Calculations on C7H6Cl4N2O2 in Cc with r²SCAN+D3(BJ) yield a conduction-band effective mass of 3.69 m0.
With WC, we obtain for Rb3CoH6 in Fm-3m, No. 225 a conduction-band effective mass of 0.69 m0.
Calculations on CdMg2Zn2SeTe4 in Cm with PBEsol yield a conduction-band effective mass of 0.12 m0.
With PBEsol, we obtain for Cd3Zn2Se3Te2 in Cm a conduction-band effective mass of 0.06 m0.
With mTASK, we obtain for ZrSHCl in R3m (remark: doubtful) a conduction-band effective mass of 2.61 m0.
With AM05, we obtain for Cs2HgTe2 in C2/m, No. 12 a conduction-band effective mass of 0.35 m0.
Calculations on Ba2BiTaO6 in R-3, No. 148 with PBEsol (remark: doubtful: the cell's symmetry or starting geometry may have kept it from a lower structure) yield a conduction-band effective mass of 0.48 m0.
Calculations on C6N6O3 in P21, No. 4 with r²SCAN+rVV10 yield a conduction-band effective mass of 2.48 m0.
Calculations on Cs2AuBi in Cmcm with PBEsol yield a conduction-band effective mass of 0.21 m0.
With r2SCAN, we obtain for Mg2ZnHg3O6 in C2/m, No. 12 a conduction-band effective mass of 0.45 m0.
With GLLB-SC, we obtain for HfS3 in P21/m (-1.5% uniaxial strain along [100]) a conduction-band effective mass of 0.63 m0.
Calculations on K4AuCuAsP in Cm, No. 8 (at 1 gigapascals) with PBEsol yield a conduction-band effective mass of 0.31 m0.